First-principles data

DFT-PBEsol gives Ca1 Hg1 O1 S1 (space group P6<sub>3</sub>mc, hexagonal) (+1.6% biaxial (0001) strain at constant perpendicular cell length) (remark: without LO-TO splitting) a highest Γ-point phonon frequency of 496 1/cm.